Calculated properties

- gaseous MoO2Cl, name: chlorodioxomolybdenum: B2GP-PLYP-D3(BJ)//ωB97X-D3(BJ) (remark: not checked against measurements; a ground state's spin is unsure; spin-contaminated) anion vertical detachment energy 2.77 eV
- SiH2I2 adsorbed on Co/Si-terminated CoSi(100): RPBE//rev-vdW-DF2 (remark: the same calculation in rev-vdW-DF2 missed its lab check on binding energies; an adsorbate has partly split; some starts fell apart, so it may be short-lived) harmonic free energy of adsorption at 10 Pa (200 °C) 0.07 eV, harmonic free energy of adsorption at 10 Pa (300 °C) 0.34 eV, harmonic free energy of adsorption at 10 Pa (400 °C) 0.60 eV
- perovskite SrTiO3 with 3 Ba for Sr in 4 formula units, lowest arrangement found, (001) film clamped to the lattice of SrVO3, space group P4mm, pseudocubic axes a ≤ b, single domain at 0 K and fixed strain: r2SCAN+rVV10 with PBEsol's Born charges and ε∞ (remark: this method missed its lab check; functionals give different forms of the perovskite cell; for one orientation of the dopants; the cell is polar, so this may be a frozen ferroelectric's response; omits the quantum motion that keeps real SrTiO3 non-polar) permittivity between fields of ±1 MV/cm (normal to the film) 18.3, polarization induced by 1 MV/cm (normal to the film, in the stiffer sense) 1.52 μC/cm², energy density stored at 1 MV/cm (normal to the film, in the stiffer sense) 0.75 J/cm³
- aqueous equilibrium [CuF3(H2O)3]⁻ ⇌ [CuF3(OH)(H2O)]²⁻ + H2O + H⁺: PBE0-D3(BJ)/SMD//B3LYP-D4 with 12 explicit outer waters (remark: the same calculation in ωB97M-V/SMD missed its lab check; the method's mean absolute error on like measurements is 2.2 log units) pKa at 25 °C 7.6
- SiF$_{4}$ adsorbed on the Si/Ti termination of Ti$_{5}$Si$_{3}$(0001): rev-vdW-DF2 (remark: this method missed its lab check; the program warned about an electronic state) adsorption energy (negative if bound) -1.47 eV, formation energy (against HF(g), SiH4(g) and H2(g)) -6.62 eV
- elementary step Ir(cyclo[CCHCHCHCH])(C$_{2}$H$_{4}$)$_{2}$(ads) → Ir(C$_{2}$H$_{4}$)$_{2}$(ads) + cyclo[CCHCHCHCH](ads) on the Ir(111) surface: RPBE//rev-vdW-DF2 (remark: this method puts whole depositions too far uphill) reaction energy (each species adsorbed separately) 0.51 eV
- monoclinic (P21/c) HfO2 with Al on 6.25% of the cation sites and F on 3.12% of the anion sites, stress-free, one quasi-random Hf30Al2O62F2 cell: r2SCAN+rVV10 density 9.812 g/cm³, effective polar phonon frequency 341 cm-1
- AlMe2(OiPr) adsorbed on fluorinated α-Al2O3(0001), with 15.3 bridging F per nm², coverage 0.73 per nm², intact: rev-vdW-DF2//r2SCAN+rVV10 (remark: not checked against measurements; counts from the monomer, though the vapour can be largely dimers) adsorption energy (negative if bound) -0.42 eV
- loss of one H atom from adsorbed CH$_{2}$OH to the surface, forming HCHO* and H*, on Si-terminated WSi$_{2}$(112) in the tetragonal phase: optB88-vdW//rev-vdW-DF2 (remark: the same calculation in rev-vdW-DF2 missed its lab check) activation barrier from the adsorbed reactant 0.79 eV
- β-silicon nitride, $\mathrm{Ti_{i}}$: DD-RSH-CAM distance from the Ti atom to its nearest neighbour, N (charge +3) 2.25 Å, distance from the Ti atom to its nearest neighbour, N (charge +2) 2.39 Å, distance from the Ti atom to its nearest neighbour, N (charge +1) 2.43 Å, distance from the Ti atom to its nearest neighbour, N (charge 0) 2.44 Å, distance from the Ti atom to its nearest neighbour, N (charge -4) 1.96 Å
- gas-phase silylation WH2Cp2 + SiH2Cl2 → WH(SiHCl2)Cp2 + H2: ωB97X-D3(BJ) W-Si distance (new bond in the first product) 2.47 Å, W-Si Mayer bond order (new bond in the first product) 0.95, Hirshfeld charge on the W in the first product 0.15 e, H-H distance (new bond in the second product) 0.76 Å, H-H Mayer bond order (new bond in the second product) 1.00
- amorphous mixed oxide of indium, gallium and zinc in the atomic proportions 1:1:4, O atom (bonded to 1 Ga and 2 Zn; 3.56 Å from the defect) at interstitial H (charge +1; as a hydroxyl; nearest metals Ga at 2.4 Å, Zn at 2.6 Å, In at 2.6 Å, Ga at 3.1 Å and Ga at 3.5 Å): HSE06 on r2SCAN geometries (remark: such values missed their lab check; a learned potential made the glass) quadrupole coupling C_Q of ¹⁷O 5.37 MHz
- clean W(110), Co atom (in C6H5CoO; bonded to 6 C, and to 3 W of the surface) of the adsorbed product of the step CoCp(CO)2 → Co(C5H5)(CO)* + CO*, coverage 0.88 per nm²: r2SCAN ΔSCF on r2SCAN+rVV10 geometries (remark: not checked against measurements; the product may have lower forms; less sure for a transition metal in a compound) core-level Co 2p3/2 binding-energy shift (relative to Co bonded to 7 C in gaseous CoCp(CO)2, after adding the adsorbate-free surface's work function) -2.57 eV, initial-state part of the Co 2p3/2 shift (relative to Co bonded to 7 C in gaseous CoCp(CO)2, after adding the adsorbate-free surface's work function) 0.66 eV, final-state (screening) part of the Co 2p3/2 shift (relative to Co bonded to 7 C in gaseous CoCp(CO)2, after adding the adsorbate-free surface's work function) -3.23 eV
- H$_{2}$ adsorbed at the bare (-111) face of monoclinic ZrO$_{2}$, coverage 0.75 per nm², intact: r2SCAN+rVV10 net Bader charge on the adsorbate 0.01 e, vacuum level shift on adsorption -0.10 eV
- an isolated pair of neutral Pd and In atoms, lowest electronic state found, head-on collision, by centre-of-mass energy: scalar-relativistic MP2 (remark: not checked against measurements) distance of closest approach (at 1 eV) 1.926 Å, distance of closest approach (at 3 eV) 1.844 Å, distance of closest approach (at 10 eV) 1.681 Å, distance of closest approach (at 30 eV) 1.478 Å, distance of closest approach (at 100 eV) 1.216 Å, distance of closest approach (at 300 eV) 0.960 Å
- rhenium (P6$_{3}$/mmc), vacancy-mediated migration of Co, on Re's site, paired with a vacancy of Re: PBEsol on r2SCAN geometries (remark: the same calculation in r2SCAN missed its lab check on differences between solutes) activation energy of diffusion with equilibrium vacancies 5.47 eV, activation energy of diffusion at a fixed vacancy concentration 1.98 eV
- initially unpassivated TiN(100) with fluorine adsorbed to an areal density of 22.4 atoms/nm², reaction F(g) → F(surface), 0.71 nm² cell: r2SCAN+rVV10 (remark: not checked against measurements; a rebuilt layer, which a real surface needn't reach; the slab may be too thin) mean reaction energy (from zero up to this coverage) -4.88 eV
- ruthenium at the Σ13 (510)[001] symmetric tilt boundary of face-centered cubic Cu, one solute atom per 0.98 nm²: r²SCAN (remark: this method missed its lab check) segregation energy from a substitutional site in bulk Cu (negative if bound) (most stable site) -0.28 eV
- ferroelectric Pca21-phase HfO$_{2}$ with uncompensated V_O (3.12% of O sites), (111) film at -2% biaxial strain, Hf32O62 cell, uniform polarization reversal with the polar and spacer layers swapping roles: r²SCAN (remark: not checked against measurements) switching barrier 64.0 meV per formula unit, energy of the reversed state relative to the start, with the dopants left in place 12.5 meV per formula unit, spontaneous polarization (half the charge switched along c) 56.8 μC/cm²
- an antiparallel bilayer of WSe2 in AbA BaB stacking, sites lettered from the bottom, anions in capitals: rev-vdW-DF2 (remark: not checked against measurements) calculated band gap 1.32 eV
- aqueous-phase reaction C$_{7}$H$_{6}$O$_{2}$ = C$_{7}$H$_{5}$O$_{2}$⁻ + H⁺, ligand, in any protonation state: benzoate: r2SCAN-D4/SMD//B3LYP-D4 with 12 explicit outer waters (remark: the method's mean absolute error on like measurements is 2.0 log units) pKa at 25 °C 2.5
- a free-standing (101) film of 4 cation layers cut from polar orthorhombic (Pmn21) HfO2, indexed on a 3.4 × 5.1 × 3.8 Å cell, bare, faces named by its polarization as cut: r2SCAN+rVV10 (remark: not checked against measurements; the film left that phase as it relaxed, and what it became depends on the search) spacing between cation layers 1 and 2 (counted from the polarization's positive face) 2.650 Å, spacing between cation layers 2 and 3 (counted from the polarization's positive face) 2.653 Å, spacing between cation layers 3 and 4 (counted from the polarization's positive face) 2.650 Å
- glassy InGaZnO$_{4}$, O atom (bonded to 1 Ga and 3 Zn; 3.32 Å from the defect) at an O vacancy holding one H (charge +1; as H on metal; the missing O was bonded to 3 In and 1 Zn; nearest metals In at 2.1 Å, In at 2.3 Å, In at 2.4 Å, Zn at 2.4 Å and Zn at 3.0 Å): LAK on r2SCAN geometries (remark: such values missed their lab check; a learned potential made the glass) quadrupole coupling C_Q of ¹⁷O -2.22 MHz
- h-BN-like AlN with 27.1% Sc substitution on the cation sublattice, layers constrained to be planar, clamped to the wurtzite phase's (0001) plane at +1% biaxial strain, one quasi-random Al35Sc13N48 cell: HSE06 on r2SCAN+rVV10 geometries (remark: not checked against measurements) energy relative to the wurtzite film 205.4 meV per formula unit
- a-In-Zn-O (cation ratio In:Zn = 1:3), Zn atom (neighbours O at 1.97, 1.98 and 2.03 Å; H at 1.68 Å; nearest metal Zn at 2.91 Å; 1.68 Å from the defect) at an O vacancy holding one H (charge +1; as H on metal; the missing O was bonded to 1 In and 3 Zn; nearest metals Zn at 2.0 Å, Zn at 2.0 Å, In at 2.4 Å, Zn at 2.4 Å and Zn at 3.2 Å): HSE06 on r2SCAN geometries (remark: such values missed their lab check; a learned potential made the glass) quadrupole coupling C_Q of ⁶⁷Zn 12.5 MHz, field-gradient asymmetry η 0.33
- CHC(C)O* → CCO* + CH* on Mo(110): rev-vdW-DF2 (remark: this method missed its lab check) activation barrier from the adsorbed reactant 0.52 eV
- methylated amorphous SiO2 (a model of SiOCH), with 2.8 Si-CH3 and 1.4 OH per nm², reaction OH* + Hhfac → hfac* + H2O (Hhfac = hexafluoroacetylacetone (enol)), 1.45 nm² cell, gas at 10 Pa: transition-state theory on optB88-vdW//r2SCAN+rVV10 (remark: r2SCAN+rVV10 missed its lab check on sticking probabilities; one patch of a glass that a learned potential made; the slab may have a lower form) log10 of the net rate per site in s⁻¹, ignoring competing reactions (150 °C) -4.5, log10 of the net rate per site in s⁻¹, ignoring competing reactions (250 °C) -3.9, log10 of the net rate per site in s⁻¹, ignoring competing reactions (350 °C) -3.5, log10 of the net rate per site in s⁻¹, ignoring competing reactions (450 °C) -3.2
- interstitial C near the interface of SiO2 on 4H-SiC(1-100), 0.2 Å into the 4H-SiC from interface 1, bonded to 1 C + 1 O at charge +2, bonded to 1 C + 1 O + 1 Si at charge -4: HSE (remark: one site in one model; shallow levels aren't counted; includes a wider rearrangement of the stack; probably a metastable form; its depth differs with its charge) stable charge with the Fermi level at the VBM of 4H-SiC 2 e, stable charge with the Fermi level at the CBM of 4H-SiC -3 e
- extrinsic stacking fault on (1 1 1) with displacement vector 1/6[1 1 -2] on each of two planes in fcc Au: PBEsol + SOC + Landauer transport (remark: the same calculation in r2SCAN missed its lab check) specific resistance 0.0692 fΩ m², mean electron reflection probability 5.48 %, Landauer conductance per area 0.7920 ×10¹⁵ S/m²
- wurtzite gallium nitride, $\mathrm{Sb_{N}}$, net spin 1 μB at charge +1 and 0 μB at charge 0: DD-r2SCAN (remark: from an extrapolated curve; such barriers missed their lab check, and real ones can be far lower) classical capture barrier from the configuration-coordinate curves (hole capture at charge 0) 0.30 eV
- clean Ru(0001), reaction [C3H9OSi]* + Hf(NMe2)4 → NMe2* + [C3H9OSi]Hf(NMe2)3* (Hf(NMe2)4 = tetrakis(dimethylamido)hafnium) at a full inhibitor layer of methoxytrimethylsilane (bound by SiMe3(OMe) → SiC4H11O* + ½ H2; 2.5 per nm²), less one molecule per cell,, 1.57 nm² cell, gas at 10 Pa: transition-state theory on r2SCAN+rVV10 (remark: not checked against measurements; from a constrained structure, not a true saddle; with estimated vibrations) log10 of the prefactor of the reaction from the adsorbed state in s⁻¹ (250 °C) 13.1, log10 of the rate constant of the reaction from the adsorbed state in s⁻¹ (250 °C) -3.2
- t-HfO$_{2}$ (101) slab in vacuum (P42/nmc, 6 cation layers), indexed on a 3.6 × 3.6 × 5.2 Å cell, bare, doped with 1 Al for Hf and 1 F for O per 45 Å² cell, dopants in the middle layers: r2SCAN+rVV10 (remark: not checked against measurements; the doped film is only metastable) shortest distance from Al to F 2.66 Å, mean change in the bond vectors far from the dopants 0.12 Å